Simulation summary

amorphous indium zinc oxide with an atomic In:Zn ratio of 1:3, Zn atom (bonded to 3 O; to 4 O without the defect; 2.82 Å from the defect) at an O vacancy with one H 3.7 Å away (charge -1; as H on metal; the missing O was bonded to 4 Zn; the metals nearest to the vacant site are Zn at 1.3 Å, Zn at 1.7 Å, Zn at 1.7 Å, Zn at 2.8 Å and In at 3.3 Å) | HSE06 on r²SCAN geometries (remark: such values missed their lab check; a learned potential made the glass; it may ionize in a larger cell; metals trap two of the electrons, and in HSE06 such forms are almost never as stable as charge +1; includes a lasting rearrangement of the glass) | electric quadrupole interaction constant C_Q(⁶⁷Zn) 53.6 MHz
otherwise clean GaAs(001) with the c(4×4)α reconstruction, reaction CH3* + H* → CH4(g) (recombinative desorption) at the two atoms of one dimer (Ga-CH3 and As-H), central dimer of the block, 1.28 nm² surface cell | r²SCAN+rVV10 (remark: the surface rearranged as it relaxed) | E_ZPE(TS) − E_ZPE(initial state) -0.07 eV | ΔZPE of reaction (to separated products) 0.03 eV